First-principles data

Compound  Case  Theory  Remark  Result
thermal atomic layer deposition of TiSi2 on the Si-terminated (021) surface of C49-phase TiSi2 (lattice parameters a < c < b) using TiI4 followed by SiH2Cl2  doses: 10 Pa for 2 s then 100 Pa for 10 s, with 5 s purges  a mean-field microkinetic model on RPBE//rev-vdW-DF2 (worse than guessing on published processes)  this model missed its lab check; etching; that may be false, as this functional puts deposition too far uphill; etching may be this functional's error  net growth per cycle (GPC) of Si at 400 °C -0.32 atoms/nm²; net growth per cycle (GPC) of Ti at 400 °C -0.16 atoms/nm²
thermal ALD of WSi2 on the Si-terminated (112) face of WSi2 in its tetragonal structure (WF6 pulse then SiH3CH3 pulse)  doses: 10 Pa for 2 s then 100 Pa for 10 s, with 5 s purges  a mean-field microkinetic model on rev-vdW-DF2 (worse than guessing on published processes)  this model missed its lab check; some by-products' volatility is assumed; saturation is unsure, as dense layers rebuild the surface; self-limited growth, off the film's composition, with solid C favoured  net growth per cycle (GPC) of Si at 200 °C 0.00 atoms/nm²; net growth per cycle (GPC) of W at 200 °C 0.42 atoms/nm²